With RPBE, we obtain for an ordered alloy formed by replacing 1 out of every 16 Ru atoms with Y in Ru (No. 194) (charge-neutral Ru15Y cell with P-6m2 symmetry) an average lattice parameter a referred to the host unit cell of 2.769 Å and a c_avg (host-cell basis) of 4.404 Å.